When Sn₄S₅Se₃ in P3m1 (-4.5% biaxial strain in the (0001) plane, other dimensions held) is calculated with MACE-MPA-0+D3(BJ) (machine-learned potential), the total energy per atom referenced to zero strain is 53.09 meV per atom and the avg. in-plane stress (+ = tension) is -8.816 GPa.